With PBEsol, we obtain for cubic Pb2MgTeO6 (Fm-3m, No. 225) (biaxially strained by +0.75% in the (001) plane) an electron band mass of 0.47 m0.

With PBE+D3(BJ), we obtain for hexagonal WNbS2Se2 (P-6m2, No. 187) (biaxially strained by +1% in the (0001) plane) a cell volume per atom of 19.5 Å³ per atom.